DFT results

Q: What does LAK on r²SCAN geometries give for an In atom (neighbours O at 2.07, 2.08, 2.09, 2.23, 2.27 and 2.49 Å; nearest metal Zn at 3.05 Å; 4.7 Å from the defect) at an O vacancy (charge +1; the missing O was bonded to 1 In, 1 Ga and 2 Zn; nearest metals Ga at 1.8 Å, Zn at 2.0 Å, In at 2.3 Å, Zn at 2.6 Å and Ga at 3.5 Å) in low-density amorphous structure of InGaZnO4 at 5.53 grams per cubic centimetre (remark: not checked against measurements; a learned potential made the glass; the isotropic part lacks core polarization; this form is never the stable one in HSE06)?
A: The isotropic ¹¹⁵In HFCC is 83.0 MHz, the principal hyperfine parameter A_ii of ¹¹⁵In (smallest in magnitude) is 81.0 MHz, the ¹¹⁵In A-tensor principal value (middle by absolute value) is 81.0 MHz and the A_max(¹¹⁵In) (hyperfine principal value of largest magnitude) is 88.0 MHz.

Task: estimate the HSE06 on r²SCAN geometries result for an In atom (neighbours O at 2.07, 2.08, 2.11, 2.14 and 2.19 Å; nearest metal Ga at 3.14 Å; 5.97 Å from the defect) at an O vacancy holding one H (charge 0; as H on metal; the missing O was bonded to 1 In and 2 Ga; nearest metals In at 2.0 Å, Zn at 2.2 Å, In at 3.1 Å, Ga at 3.2 Å and Ga at 3.2 Å) in amorphous In-Ga-Zn-O (In:Ga:Zn = 2:3:1) (remark: not checked against measurements; a learned potential made the glass; this method's Ga and In couplings were 30 to 70% too small in two measured radicals; the isotropic part lacks core polarization; this form is never the stable one in HSE06).
Answer: isotropic ¹¹⁵In HFCC 30.4 MHz, principal hyperfine parameter A_ii of ¹¹⁵In (smallest in magnitude) 29.4 MHz, ¹¹⁵In A-tensor principal value (middle by absolute value) 30.3 MHz and A_max(¹¹⁵In) (hyperfine principal value of largest magnitude) 31.4 MHz

Task: estimate the LAK on r²SCAN geometries result for an In atom (neighbours O at 2.14, 2.24, 2.25, 2.28, 2.28 and 2.30 Å; nearest metal In at 3.33 Å; 5.19 Å from the defect) at an O vacancy holding one H (charge 0; as H on metal; the missing O was bonded to 2 Ga and 1 Zn; nearest metals Ga at 1.8 Å, Ga at 1.9 Å, Zn at 2.6 Å, Ga at 3.5 Å and Zn at 3.6 Å) in amorphous In-Ga-Zn oxide (In:Ga:Zn = 1:3:2) (remark: not checked against measurements; a learned potential made the glass; the isotropic part lacks core polarization; this form is never the stable one in HSE06).
Answer: isotropic ¹¹⁵In HFCC 42.7 MHz, principal hyperfine parameter A_ii of ¹¹⁵In (smallest in magnitude) 42.0 MHz, ¹¹⁵In A-tensor principal value (middle by absolute value) 42.1 MHz and A_max(¹¹⁵In) (hyperfine principal value of largest magnitude) 43.9 MHz

Task: estimate the LAK on r²SCAN geometries result for an In atom (neighbours O at 2.05, 2.05, 2.14, 2.19 and 2.35 Å; nearest metal Zn at 2.84 Å; 4.97 Å from the defect) at an O vacancy holding one H (charge 0; as H on metal; the missing O was bonded to 1 In and 3 Zn; nearest metals In at 1.9 Å, Zn at 1.9 Å, In at 2.4 Å, In at 2.6 Å and Zn at 3.2 Å) in amorphous In-Zn-O with In:Zn = 1:2 (remark: not checked against measurements; a learned potential made the glass; it may ionize in a larger cell; the isotropic part lacks core polarization; this form is never the stable one in HSE06).
Answer: isotropic ¹¹⁵In HFCC 31.8 MHz, principal hyperfine parameter A_ii of ¹¹⁵In (smallest in magnitude) 29.9 MHz, ¹¹⁵In A-tensor principal value (middle by absolute value) 30.2 MHz and A_max(¹¹⁵In) (hyperfine principal value of largest magnitude) 35.2 MHz